Simulation summary

| Crystal | Symmetry | System | Method | Remark | Result |
|---|---|---|---|---|---|
| an extra P atom in amorphous TiN | - | relaxed from the largest voids, mean over sites | PBEsol on r2SCAN geometries | the same calculation in r2SCAN missed its lab check; a learned potential made the glass; some hops don't start from their lowest state; single hops understate the barrier to diffusion | migration barrier of the lowest-energy single hop, relative to its starting site 1.72 eV; E_sol(TS) of the lowest-barrier hop, ref. bulk P 1.31 eV |
| Al(CH3CH(CH2)CH3)2(CH3CH(CH3)O) adsorbed on Al-terminated γ-TiAl(110) | - | - | rev-vdW-DF2 | this method missed its lab check on binding energies; some starts fell apart, so it may be short-lived | ΔG_ads (harmonic approximation, 200 °C, 10 Pa) -0.49 eV; ΔG_ads (harmonic approximation, 300 °C, 10 Pa) -0.17 eV; ΔG_ads (harmonic approximation, 400 °C, 10 Pa) 0.15 eV |
| Ga-doped wurtzite AlN with Ga on 16.7% of cation sites | - | zero stress, one Al40Ga8N48 special quasirandom structure (SQS) | HSE06 | not checked against measurements | a-axis lattice constant 3.117 angstrom; lattice parameter c 5.009 angstrom |
| Sc-doped wurtzite AlN with Sc on 27.1% of cation sites | - | (0001) film, -1% biaxial strain, one Al35Sc13N48 SQS, single-domain | PBEsol | not checked against measurements | e33 2.02 C m⁻²; e31 -0.76 C m⁻²; e15 -0.35 C m⁻²; e31,f -1.84 C m⁻² |
| CH3CH2CH2CH3 adsorbed on the (010) surface of NiSi with mixed Ni/Si termination (lattice parameters b < a < c) | - | - | rev-vdW-DF2 | - | carbon–carbon bond length in the adsorbate 1.52 angstrom |
| low-density a-InGaZnO4 (ρ = 4.75 g/cm³) | - | Ga atom (bonded to 4 O; 3.49 Å from the defect) at interstitial H (charge -1; as H on metal; nearest metals Ga at 1.5 Å, In at 3.0 Å, Ga at 3.2 Å, Ga at 3.4 Å and Ga at 3.5 Å) | r2SCAN | not checked against measurements; a learned potential made the glass; usually not the lowest form at this charge; without the cell's charged background, about 0.2 eV higher per unit of positive charge; with the core hole its sign may differ | Ga 1s binding energy shift without final-state effects, relative to the Ga average in the defect-free film -0.14 eV; Ga 1s BE shift (initial state only, same atom, defective minus pristine) 0.03 eV |
| O2 on clean Pd(111) | - | coverage 0.95 × 10¹⁴ cm⁻², molecular state | vdW-DF2 | - | shortest O(adsorbate)-Pd(surface) bond length 2.06 angstrom |
| (2×1) oxygen-covered Mo(110) surface (½ ML in threefold sites) | - | reaction Ru(dmbd)(CO)3 → C9H9O3Ru* + H* (by C-H scission, on the surface's metal atoms; Ru(dmbd)(CO)3 = tricarbonyl(2,3-dimethylbutadiene)ruthenium), 1.12 nm² of surface per supercell | r2SCAN+rVV10 | - | dTS(C–H) of the bond cleaved in the reaction 1.61 angstrom; TS imaginary frequency (lower bound) 969 cm⁻¹ |
| gas-phase reaction AlH2(NEt2) → AlH2(NHEt) + C2H4 | - | - | PBE0-D3(BJ) | not checked against measurements | one-step activation enthalpy at 298 K 299.0 kJ/mol; ΔS‡ (298 K, 1 bar), one step 5 J/(mol K) |
| zero-bias MIM junction of FE Hf0.5Zr0.5O2(001) (Pca2_1) with Mo(110) on both sides | - | 8 cation planes thick, ordered alloy, bcc Mo strained to fit the film, abrupt single-domain model, polarization counted from cubic fluorite, with 1/2 O removed and 1/2 N added for each outermost cation at its top interface, polarized away from the top interface, at the interface that the polarization points toward | r2SCAN+rVV10 | not checked against measurements; the film reconstructed here | area-normalised count of contacts from film zirconium to electrode molybdenum 13.9 per nm²; min. contact length (film Zr to electrode Mo) 2.79 angstrom; average Zr–Mo contact length (Zr in the film, Mo in the electrode) 3.18 angstrom |
| GaN (10-10) surface, bare before adsorption, with 12.2 × 10¹⁴ F atoms/cm² adsorbed | - | periodic surface cell, 0.99 nm² in area | RPBE//r2SCAN+rVV10 | a rebuilt layer, which a real surface needn't reach | change in vacuum level on surface modification, aligned to the potential in the slab interior 1.88 eV |
| gaseous SiH3(iPr) | - | name: isopropylsilane | ωB97M-V without VV10//ωB97X-D3(BJ) | not checked against measurements | rotationally averaged electronic polarisability in the static limit 10.1 Å3 |
| reaction IrCl(CO)3(g) + SiH3CH3(g) → IrSi(s) + 3 CO(g) + H2(g) + CH3(g) + HCl(g) | - | - | CCSD(T) with measured sublimation enthalpies and rev-vdW-DF2's formation energy of the solid | - | reaction enthalpy at 298 K 1.76 eV |
| thermal ALD of WSi2 on Si-terminated tetragonal WSi2(112) from W(CO)6, then SiHCl3, then H2 | - | doses: 10 Pa for 2 s then 100 Pa for 10 s then 100 Pa for 10 s, with 5 s purges | a mean-field microkinetic model on rev-vdW-DF2 (worse than guessing on published processes) | this model missed its lab check; growth from the precursor alone may be false; the model has no sink for the precursor's carbon, so any that stays limits growth; unlimited, CVD-like growth from an endless supply of gas, off the film's composition, with solid WC favoured | net GPC (Si, 300 °C) 0.0085 atoms/nm²; net GPC (W, 300 °C) 3.4 atoms/nm² |
| Y-doped wurtzite Al0.75Sc0.25N with Y on 8.33% of cation sites | - | (0001) thin film, -1% epitaxial strain, one Al32Sc12Y4N48 SQS supercell, lowest unconstrained path found for ferroelectric switching of 48 f.u. | HSE06 on r2SCAN+rVV10 geometries | - | calculated VBM–CBM gap (at the transition state) 4.4 eV |
| gas-phase reaction Ru(EtCp)(dmpd) + H2 → Ru(dmpd)H + EtCpH | - | dmpd: 2,4-dimethylpentadienyl | r2SCAN-D4//PBE0-D3(BJ) | not checked against measurements; the saddle lies below the separated products; oxidative addition wasn't searched | enthalpy of activation, ΔH‡, at T = 298 K for a single step, with separated reactants as the zero of enthalpy 171.2 kJ/mol |
| WH2(cyclo[CCHCHCHCH])Cp adsorbed on W(110) | - | - | RPBE//rev-vdW-DF2 | the same calculation in rev-vdW-DF2 missed its lab check | formation energy E_f with respect to solid tungsten and gaseous CH4 and H2 10.48 eV |
| alpha-quartz SiO2 | P3_221 | arsenic dopant on a silicon site paired with a carbon dopant on a silicon site (AsSi–CSi), charge +1, atom: As with 4 O at 1.62 to 1.72 Å, part of the defect | PBEsol ΔSCF on r2SCAN geometries | such values missed their lab check | As 3d core-level shift with respect to As_Si in the +1 charge state -1.46 eV |
| MoSi2 | I4/mmm | C11b crystal, shear plane (110), shear direction [1-11], cell otherwise free to relax | r2SCAN | - | bond length d of the most stretched Si–Si pair at a shear strain of 0% 2.628 angstrom; bond length d of the most stretched Si–Si pair at a shear strain of 1.4% 2.644 angstrom; bond length d of the most stretched Si–Si pair at a shear strain of 3.5% 2.670 angstrom; bond length d of the most stretched Si–Si pair at a shear strain of 7% 2.719 angstrom; bond length d of the most stretched Si–Si pair at a shear strain of 10.5% 2.769 angstrom; bond length d of the most stretched Si–Si pair at a shear strain of 14% 2.823 angstrom |
| Hf at an Ru site in a-Ru50Ta50 | - | site-averaged | PBEsol on r2SCAN geometries | the same calculation in r2SCAN missed its lab check; a learned potential made the glass; only 2 sites gave a value; sites were chosen for an easy hop of the host's atom | vacancy-mechanism activation energy referenced to Ru self-diffusion, ΔEm − Eb with Eb positive for attraction -0.81 eV |
| H2S on a clean Ge(111) slab with a (2×2) adatom–rest-atom structure | - | coverage 0.60 × 10¹⁴ cm⁻², molecular state | r2SCAN+rVV10 | at best metastable, as a reacted form is lower in r2SCAN+rVV10 | deformation energy of the surface 0.00 eV; ΔE_def of the adsorbate 0.00 eV; interaction term of the adsorption energy, with adsorbate and surface in their deformed geometries -0.31 eV; non-local dispersion part of the adsorption energy -0.14 eV; ΔZPVE upon adsorption 0.03 eV; highest adsorbate harmonic frequency 2685 cm⁻¹ |
| H-terminated Si(100)-(2×1), one H per dimer atom | - | etch step F2(g) → F (on a further Si) + F (on its neighbour Si), with the surface's Si-Si and Si-Si parted (the first reaction of F2 near the Si-Si back bond of (*Si)2(*SiH)SiH), periodic surface cell, 1.18 nm² in area | rev-vdW-DF2//r2SCAN+rVV10 | not checked against measurements | ΔE_rxn (separated reactants → product) -5.81 eV |
| single Mo atom on freestanding 1H-WS2 monolayer with one S vacancy in the top S layer | - | - | RPBE on r2SCAN+rVV10 geometries | the same calculation in r2SCAN+rVV10 missed its lab check | E_sheet + E_free atom − E_sheet+atom at the most stable site 2.98 eV; ΔETS for atom permeation, referenced to the gas-phase atom 2.02 eV; most favourable site energy, adatom on the perfect sheet taken as zero -2.67 eV; ETS for penetration vs. adatom on the pristine sheet 2.33 eV |
| isolated system of one neutral sulfur atom and one neutral palladium atom | - | spin treatment: unrestricted, state: lowest found | scalar-relativistic r2SCAN | - | ⟨S^2⟩ at 0.25 Å separation 2.02; ⟨S^2⟩ at 0.3 Å separation 2.77; ⟨S^2⟩ at 0.35 Å separation 0.00; ⟨S^2⟩ at 0.4 Å separation 0.00; ⟨S^2⟩ at 0.45 Å separation 0.00; ⟨S^2⟩ at 0.5 Å separation 0.00 |